Calculated properties

| compound | space group | system | functional | remark | result |
|---|---|---|---|---|---|
| triclinic HfTiO4 | P-1 | niobium on the titanium site | r²SCAN with HSE06 band edges | - | zero phonon line (hole capture at charge 0) 3.91 eV; relaxation energy (hole capture at charge 0) 0.72 eV; mean phonon energy (hole capture at charge 0) 84 meV; lower bound on the Huang Rhys factor (hole capture at charge 0) 8.6; classical barrier to nonradiative capture (hole capture at charge 0) 3.53 eV; emission peak if radiative (hole capture at charge 0) 3.19 eV |
| pyrochlore Y2Ge2O7 | Fd-3m | yttrium vacancy defect | r²SCAN with HSE06 band edges | - | zero phonon line (electron capture at charge -2) 3.44 eV; relaxation energy (electron capture at charge -2) 1.29 eV; mean phonon energy (electron capture at charge -2) 57 meV; lower bound on the Huang Rhys factor (electron capture at charge -2) 22.5; classical barrier to nonradiative capture (electron capture at charge -2) 0.90 eV; emission peak if radiative (electron capture at charge -2) 2.16 eV |
| cubic SrLa2O4 | Fd-3m | oxygen vacancy defect | r²SCAN with HSE06 band edges | further charges may be stable | zero phonon line (hole capture at charge +1) 2.81 eV; relaxation energy (hole capture at charge +1) 0.77 eV; mean phonon energy (hole capture at charge +1) 43 meV; lower bound on the Huang Rhys factor (hole capture at charge +1) 17.7; classical barrier to nonradiative capture (hole capture at charge +1) 1.35 eV; emission peak if radiative (hole capture at charge +1) 2.04 eV |
| Hg2P2O7·2H2O | P-1 | Mg on Hg's site, site 2i at 0.19 0.23 0.02 | r²SCAN with HSE06 band edges | - | zero phonon line (electron capture at charge +1) 2.87 eV; relaxation energy (electron capture at charge +1) 1.27 eV; mean phonon energy (electron capture at charge +1) 71 meV; classical barrier to nonradiative capture (electron capture at charge +1) 0.51 eV; emission peak if radiative (electron capture at charge +1) 1.61 eV; emission width at 300 K (electron capture at charge +1) 0.75 eV |
| tetragonal LaZnPO | P4/nmm | oxygen vacancy defect | r²SCAN with HSE06 band edges | further charges may be stable | zero phonon line (hole capture at charge +1) 0.90 eV; relaxation energy (hole capture at charge +1) 0.49 eV; mean phonon energy (hole capture at charge +1) 33 meV; lower bound on the Huang Rhys factor (hole capture at charge +1) 15.0; classical barrier to nonradiative capture (hole capture at charge +1) 0.08 eV; emission peak if radiative (hole capture at charge +1) 0.41 eV |
| monoclinic La2MgTiO6 | P2_1/c | aluminum on the titanium site | r²SCAN with HSE06 band edges | - | zero phonon line (electron capture at charge 0) 4.10 eV; relaxation energy (electron capture at charge 0) 1.12 eV; mean phonon energy (electron capture at charge 0) 57 meV; lower bound on the Huang Rhys factor (electron capture at charge 0) 19.6; classical barrier to nonradiative capture (electron capture at charge 0) 2.00 eV; emission peak if radiative (electron capture at charge 0) 2.99 eV |
| tetragonal PbTiO3 | P4mm | titanium on the lead site | hybrid DFT (HSE06) | further charges may be stable | zero phonon line (electron capture at charge +2) 1.60 eV; relaxation energy (electron capture at charge +2) 0.91 eV; mean phonon energy (electron capture at charge +2) 80 meV; lower bound on the Huang Rhys factor (electron capture at charge +2) 11.3; classical barrier to nonradiative capture (electron capture at charge +2) 0.13 eV; emission peak if radiative (electron capture at charge +2) 0.70 eV |
| orthorhombic BiO(IO3) | Pca2_1 | tin on the bismuth site | r²SCAN+rVV10 with HSE06 band edges | further charges may be stable | zero phonon line (hole capture at charge -1) 2.27 eV; relaxation energy (hole capture at charge -1) 1.04 eV; mean phonon energy (hole capture at charge -1) 46 meV; lower bound on the Huang Rhys factor (hole capture at charge -1) 22.5; classical barrier to nonradiative capture (hole capture at charge -1) 0.36 eV; emission peak if radiative (hole capture at charge -1) 1.23 eV |